We ran DFT (r2SCAN) on AlSbO4 [Pnc2] and found that its first-order pressure coefficient of the electronic gap is 44.7 meV/GPa, its calculated hydrostatic deformation potential of the gap (dE_g/dlnV) is -9.92 eV, its calculated volume deformation potential of the minimum direct band gap is -10.3 eV and its B is 222 GPa. We ran r2SCAN+rVV10 on the gold indium selenide AuInSe2 [P-1] and found that its first-order pressure coefficient of the electronic gap is -95.1 meV/GPa, its calculated hydrostatic deformation potential of the gap (dE_g/dlnV) is 2.59 eV, its calculated volume deformation potential of the minimum direct band gap is 2.55 eV and its B is 27.2 GPa.